Tm3S4 [C2/m]; r²SCAN; density ρ: 6.45 g/cm3; signed distance to the hull of all other phases (positive above): 57 meV/atom; DOS(EF): 0.26 per eV per atom
Ti2Te3 [No. 194]; rev-vdW-DF2; magnetic moment per atom: 0.00 μ_B/atom